Computed values

Q: What does r2SCAN give for a (100)-oriented surface of Nb<sub>2</sub>Si<sub>2</sub>W [P4/mbm, tetragonal] (9.8 Å thin film)?
A: The work function is 4.4 eV.

Q: What does SCAN+rVV10 give for the (110) surface of Ti3V [Cmcm] (10.8 Å film)?
A: The work function is 3.5 eV.

Task: estimate the r2SCAN result for a (10-10)-oriented surface of Al<sub>3</sub>AuLa<sub>3</sub>Si<sub>2</sub> [P-62m, hexagonal] (18.7 Å thin film).
Answer: work function 2.4 eV

Q: What does PBEsol give for a (11-20)-oriented surface of Co<sub>2</sub>Cu<sub>4</sub>NiPt [P3m1, trigonal] (6.4 Å thin film)?
A: The work function is 4.8 eV.

Task: estimate the PBEsol result for the (110) surface of B2 ScAg [Pm-3m] (7.2 Å film).
Answer: work function 3.6 eV

Q: What does r2SCAN+rVV10 give for a (010)-oriented surface of Au<sub>3</sub>O<sub>4</sub> [P2<sub>1</sub>/c, monoclinic] (13.6 Å thin film)?
A: The work function is 6.6 eV.

Q: What does HSE03 give for the (001) surface of ZrTaSi [I4/mmm] (7.3 Å film) (remark: doubtful: the k-mesh, or the interpolation on it, may be too coarse)?
A: The work function is 3.1 eV.

Q: What does optPBE-vdW give for a (010)-oriented surface of Al<sub>2</sub>C<sub>3</sub>Th<sub>2</sub> [Pnnm, orthorhombic] (11.5 Å thin film)?
A: The work function is 3.3 eV.

Q: What does HSE06 give for a (110)-oriented surface of CuMgRhSn [F-43m, cubic] (4.4 Å thin film)?
A: The work function is 3.7 eV.

Q: What does PBEsol give for the (10-10) surface of Ti6In2O [P-3m1] (20.3 Å film)?
A: The work function is 4.2 eV.

Q: What does PBEsol give for Li substituting for Ge (3-fold site) in a sheet of Ge2SeTe (12.5% Li) (remark: doubtful)?
A: The work function is 4.4 eV.

Task: estimate the HSE06 result for a (100)-oriented surface of AuRh<sub>2</sub>Y<sub>2</sub> [P4/mbm, tetragonal] (3.6 Å thin film) (remark: doubtful).
Answer: work function 3.3 eV

Task: estimate the OFR2 result for the (100) surface of NiAgZn4 [C2/m] (17.2 Å film).
Answer: work function 3.7 eV

Q: What does r2SCAN+SOC give for a (110)-oriented surface of Ga<sub>2</sub>MoTi<sub>3</sub> [P4/mmm, tetragonal] (4.5 Å thin film)?
A: The work function is 4.7 eV.

Task: estimate the r2SCAN result for a (100)-oriented surface of BaCu<sub>2</sub>Si [Pmmn, orthorhombic] (6.2 Å thin film).
Answer: work function 3.1 eV

Q: What does r2SCAN give for a two-dimensional crystal of MoTe<sub>4</sub>Zr [Cm, monoclinic] (1L)?
A: The work function is 5.3 eV.

Task: estimate the PBEsol result for the (100) surface of MgPd8 [I4/mmm] (16.5 Å film).
Answer: work function 4.8 eV

Q: What does r2SCAN+rVV10 give for a (110)-oriented surface of CoRu<sub>3</sub>Si<sub>5</sub>W [P4mm, tetragonal] (4.1 Å thin film)?
A: The work function is 4.9 eV.

Task: estimate the BLYP result for a (110)-oriented surface of HfMoPdTi [P4mm, tetragonal] (9.1 Å thin film).
Answer: work function 3.9 eV

Task: estimate the HSE03 result for a (110)-oriented surface of AlRh<sub>2</sub>Ta [P4/mmm, tetragonal] (4.1 Å thin film).
Answer: work function 4.4 eV

Task: estimate the r2SCAN+D3(BJ)-ATM result for a (100)-oriented surface of GaPdRuZr [I-4m2, tetragonal] (8.4 Å thin film).
Answer: work function 4.0 eV

Q: What does PBEsol give for a (001)-oriented surface of Pb<sub>8</sub>Te [I4/mmm, tetragonal] (10.0 Å thin film)?
A: The work function is 3.9 eV.

Q: What does GAM give for a two-dimensional crystal of HfSe<sub>6</sub>Ti<sub>2</sub> [P-31m, trigonal] (number of layers: 2)?
A: The work function is 5.2 eV.

Q: What does HSE06 give for a (11-20)-oriented surface of As<sub>2</sub>GaIn [R-3m, rhombohedral] (9.6 Å thin film)?
A: The work function is 4.8 eV.